trifluoroacetylacetone (enol) adsorbed on bare monoclinic HfO2(-111), coverage 0.76 per nm², reacted: split into C5H4O2F3 (on Hf) and H (on O), 1 O-H bond opened
functional: r²SCAN+rVV10
remark: not checked against measurements; other products may be lower
adsorption energy of the reacted state relative to the gas-phase molecule (negative if exothermic): -3.08 eV

the reaction CH3CHCH2* → CH2CHCH2* + H* on Rh(100)
functional: harmonic transition-state theory on optB88-vdW//rev-vdW-DF2
remark: the same calculation in rev-vdW-DF2 missed its lab check on barriers
log10 k_fwd (s⁻¹) at 200 °C: 10.4
log10 k_fwd (s⁻¹) at 300 °C: 10.7
log10 k_fwd (s⁻¹) at 400 °C: 11.0
log10(k_rev/s⁻¹) at 300 °C, per site at unit coverages: 6.9
log10 of the reaction probability per gas-surface collision at 300 °C: 0.0

antipolar orthorhombic (Pbca) ZrO2 with Sr on 3.12% of the cation sites and W on 3.12% of the cation sites, stress-free, one quasi-random Zr30SrWO64 cell
functional: DFT-LDA
remark: not checked against measurements
total energy difference with respect to the polar Pca2_1 polymorph: -16.1 meV per formula unit

GaP, Cl substituting for P (Cl_P), μ_tot(q = +1) = 1 μB, μ_tot(q = 0) = 0 μB
functional: DD-r²SCAN
remark: one charge is never the lowest (negative U); one vibration describes it poorly; such values missed their lab check
effective phonon energy ħΩ in charge state +1, along the +1/0 configuration coordinate: 13 meV
Huang–Rhys factor on the q = 0 potential energy surface, starting from the q = +1 structure: 28
effective phonon energy ħΩ in charge state 0, along the +1/0 configuration coordinate: 19 meV

zincblende SiGe (space group No. 216), Co substituting for Si (Co_Si), an ordered alloy, charge 0, spin 1/2, about C3v symmetry, nucleus: Si with 4 Ge at 2.40 to 2.41 Å, 3.89 Å from the atom with the most spin, mean of 6 alike
functional: PBEsol on HSE06 geometries
remark: another electronic state than HSE06's; may be spin-contaminated
net spin within the atom's Voronoi cell: -0.005 electrons

Nb_5 cluster supported on bare rutile TiO2(110), without surface reaction
functional: rev-vdW-DF2
remark: the same calculation in r2SCAN+rVV10 missed its lab check; rests on an intact structure that is metastable against reacting with the surface; depends on the slab's thickness
E(heaped or upright) − E(flat-lying): -1.09 eV

an As vacancy near the interface of Al2O3 on As-terminated GaAs(001), 3.6 Å into the GaAs from interface 1, the upper As-terminated (001) face of GaAs against Al2O3, at a site bonded to 4 Ga
functional: hybrid DFT (HSE06)
remark: one site in one model; a metastable level; the defect moves or rebonds away from this site; not converged with the cell's size; this method missed its lab check; includes rebonding
ET,vert(-3→-2) − EV(GaAs): 0.62 eV
structural relaxation energy after vertical charging, q = -3 to q = -2: 0.34 eV
1D configuration coordinate offset ΔQ, charge states -2/-3: 8.7 amu^½ Å

a single Pb adatom on Au(100)
functional: transition-state theory on PBEsol with r²SCAN+rVV10's prefactor
remark: the same calculation in r2SCAN+rVV10 missed its lab check on barriers; the prefactor is assumed, and may be tenfold off
site-exchange rate per path with a top-layer atom, 25 °C: 28000 s⁻¹
site-exchange rate per path with a top-layer atom, 100 °C: 990000 s⁻¹
site-exchange rate per path with a top-layer atom, 250 °C: 5.8e+07 s⁻¹
site-exchange rate per path with a top-layer atom, 400 °C: 5.5e+08 s⁻¹

AlN, Hf–Mg defect pair (Hf_Al–Mg_Al), charge -1, spin 1/2, about Cs symmetry, nucleus: Mg with 4 N at 2.01 to 2.07 Å, part of the defect, 3.11 Å from the atom with the most spin
functional: PBEsol on HSE06 geometries
magnesium-25 quadrupole coupling constant eQV_zz/h: 5.54 MHz
net spin within the atom's Voronoi cell: 0.001 electrons

one HF molecule on free-standing monolayer 1H-MoS2 with a hole of one ring (three Mo and three S columns), dissociatively chemisorbed
functional: r²SCAN+rVV10
remark: one such state, which may not be the lowest
calculated Eg at Γ (72-atom periodic sheet): 0.39 eV

cubic BAs (space group F-43m), C on As's site next to a vacancy of B, in its lowest form at each charge
functional: DD-r²SCAN
remark: not checked against measurements
P_min (q = -2, EF at VBM), lowest principal value of the elastic dipole tensor Pij (P > 0 for expansion): -20.6 eV
intermediate principal value of the force dipole tensor (elastic dipole, positive for dilation of the crystal) in the -2 charge state, EF at the valence band top: -9.9 eV
P1 in the -2 charge state for EF = Ev (elastic dipole principal values ordered P1 ≥ P2 ≥ P3, positive for dilatation of the crystal): -3.2 eV

a-La2Si2O7, one He atom, deepest energy well in a single cell, centered 2.62 Å from the closest atom of the undisturbed matrix, with a closest contact of 2.63 Å between He and O
functional: r²SCAN+rVV10
remark: not checked against measurements; a learned potential made the glass
E_sol (vs. free gas, < 0 if bound): 0.02 eV
ZPE term in the dissolution energy: 0.04 eV

Si–O bond cleavage in SiF3-OSi(OH)3 (a cluster model of SiO2) by H3PO4 in aqueous solution, 1 extra explicit H2O, 1 M etchant, associative mechanism
functional: r²SCAN-D4/SMD//B3LYP-D4
remark: this method missed its lab check
effective activation Gibbs energy at 25 °C (maximum rise above the lowest preceding minimum, reactants included): 43.5 kJ mol⁻¹
base-10 logarithm of the per-bond Eyring rate in s⁻¹ at 25 °C and an etchant concentration of 1 mol L⁻¹: 5.2

rearranged form of bare β-Si3N4(0001), one impact of a neutral 50 eV Ar atom, incident along the normal, aimed at a point 0.1 Å from the highest atom, which is N, on a line that passes 0.10 Å from N at the top and 1.47 Å from Si 0.6 Å below the top, slab at 0 K
functional: r²SCAN molecular dynamics
remark: the slab is thin for this impact; one trajectory, not a mean
kinetic energy of the atoms remaining in or on the target in the last MD frame (275 fs): 5.45 eV
final ΔE_pot (t = 275 fs): 10.22 eV
time-integrated power lost through damping to the surrounding solid at the end of the 275 fs trajectory: 30.56 eV

the aqueous cleavage of the Ge-O bond of Ge(GeH3)3-OGeH3 (a cluster model of germanium's native oxide) by HF, 3 further explicit waters, etchant at 1 mol/L, associative path
functional: B3LYP-D4/C-PCM
remark: this method missed its lab check; rough, as its top isn't a saddle
free energy rise between the two structures that determine the ωB97M-V barrier (25 °C): 60.3 kJ mol⁻¹

the aqueous oxidation of the Si-H bond of Si(OSiH3)(SiH3)2-H (a cluster model of silicon's native oxide) by H2O2 with F⁻, 3 further explicit waters, etchant at 1 mol/L, its parts already together, multistep oxidation
functional: r²SCAN-D4/SMD//B3LYP-D4
remark: this method missed its lab check
effective activation Gibbs energy at 25 °C (maximum rise above the lowest preceding minimum, reactants included): 49.8 kJ mol⁻¹
log10 of the Eyring rate constant per bond (s⁻¹) at 25 °C and 1 M preassociated etchant: 4.1